Computed values

When rock salt yttrium monotelluride is calculated with HSE06, the calculated bandgap is 0.00 eV. In the lab, YTe (Fm-3m) shows a band gap of 0 eV (a metal, no gap).

When TiMo4Ge3 (space group I4/mmm) is calculated with r2SCAN, the formation energy per atom is 0.01 eV per atom.

When Zr2HfTaC2N2 (space group C2/m) is calculated with HSE06, the average DOS within approximately ±0.4 eV of the Fermi level is 0.243 states/eV per atom.

We ran r²SCAN+D3(BJ)-ATM on C16H14IN3S2 (space group P1) (at 4.5 GPa) and found that its volume per atom is 9.2 Å3/atom.

When SrCaNb2O6 (space group Pmn21) (+1.5% uniaxial strain along [010]) is calculated with r2SCAN, the average DOS within approximately ±0.4 eV of the Fermi level is 0.302 states/eV per atom, the strain energy per atom is 1.417 meV/atom and the uniaxial normal stress (compression negative) is 2.613 GPa.

We ran WC on AgSn (space group Cmmm) (remark: doubtful: it includes the strain energy of another functional's geometry) and found that its formation energy per atom is 0.09 eV per atom.

We ran SCAN+rVV10 on cubic calcium ruthenium trioxide and found that its total magnetic moment per atom is 0.40 μB/atom.

When strontium gold tin germanide (SrAuSn2Ge) (space group I4mm) is calculated with PET-OMAD-S (machine-learned potential), the Hill-averaged shear modulus GH is 12.49 GPa, the Hill Young's modulus EH is 34.95 GPa, the elastic stiffness coefficient c11 is 70.91 GPa, the elastic stiffness coefficient c12 is 57.88 GPa, the elastic stiffness coefficient c13 is 47.36 GPa and the elastic stiffness coefficient c33 is 72.87 GPa.

When cesium beryllium arsenide (CsBe4As3) (space group P4/mmm) is calculated with PBEsol (remark: without LO-TO splitting), the highest phonon wavenumber at q = 0 (without LO–TO splitting) is 548 cm⁻¹.

When strontium silver zinc phosphide (Sr3Ag2Zn2P4) (space group P-3m1) (+2.4% biaxial (10-10) strain at constant perpendicular cell length) is calculated with TM, the average DOS within approximately ±0.4 eV of the Fermi level is 0.090 states/eV per atom.

When uranium rhodium silicide (URh2Si2) (space group I4/mmm) is calculated with HSE06, the average DOS within approximately ±0.4 eV of the Fermi level is 0.323 states/eV per atom and the max. atomic spin moment ms is 2.273 Bohr magnetons. When it is measured, the ordered moment is 2 μB (ThCr2Si2 type, for U).

When intermetallic Nb2WCo4Pt (space group Pmmm) is calculated with PET-OMat-S (machine-learned potential), the Hill-averaged shear modulus GH is 98.30 GPa, the Hill Young's modulus EH is 256.7 GPa, the Hill-averaged Poisson ratio is 0.306, the longitudinal acoustic velocity (polycrystalline average) is 5.369 km s⁻¹, the S-wave velocity of the polycrystalline material is 2.840 km s⁻¹ and the θD from elastic constants is 395.6 K.

We ran PBEsol on LiAl2TaO6 (space group R-3) and found that its formation energy per atom is -2.85 eV per atom.

When vanadium mercury oxide (V4HgO10) (space group Amm2) (lattice parameters set to V4ZnO10 values) is calculated with r2SCAN, the total magnetic moment per atom is 0.13 μB/atom.

When C8H5BrN4 (space group P-1) (at 3 GPa) is calculated with r²SCAN+D3(BJ), the volume per atom is 9.7 Å3/atom.

When vanadium nickel telluride (VNi2Te6) (space group C2/m) (at 3 GPa) is calculated with r²SCAN+D3(BJ), the volume per atom is 23.4 Å3/atom.

We ran PBEsol on sodium lanthanum arsenide (Na3LaAs2) (space group P-3m1) and found that its elastic stiffness coefficient c13 is 20.31 GPa, its elastic stiffness coefficient c33 is 60.16 GPa, its elastic stiffness coefficient c44 is 29.50 GPa, its median of the energy distribution of optical transitions is 2.729 eV, its Hill-averaged Poisson ratio is 0.226 and its longitudinal acoustic velocity (polycrystalline average) is 4.291 km s⁻¹.

We ran PBEsol on Sr2CrNbO6 (space group C2/m) (spins ferromagnetic) (remark: doubtful) and found that its direction-averaged hole mass mh (harmonic mean) is 3.088 m_e.

We ran rev-vdW-DF2 on tantalum tin platinum sulfide (TaSn2PtS8) (space group P2/m) (remark: doubtful: the average over energy may be far from the value at the Fermi level itself, and can even change the other way) and found that its average DOS within approximately ±0.4 eV of the Fermi level is 0.247 states/eV per atom.

We ran HSE06+D3 on C4H11NO2Se (space group Pmn21) and found that its CBM effective mass is 0.99 m_e.

When intermetallic PdSn3 (space group Pmmn) ((001)-plane biaxial strain: -0.5%) is calculated with PBEsol (remark: doubtful: the k-mesh, or the interpolation on it, may be too coarse), the average DOS within approximately ±0.2 eV of the Fermi level is 0.464 states/eV per atom.

We ran r2SCAN on Cs4Au2PSb (space group Amm2) and found that its volume per atom is 39.0 Å3/atom.

When Pt3Pb3Se5Te (space group P3m1) is calculated with LDA, the average DOS within approximately ±0.4 eV of the Fermi level is 0.460 states/eV per atom.

When Pt2B (space group P4/mmm) is calculated with HSE06, the volume per atom is 12.8 Å3/atom.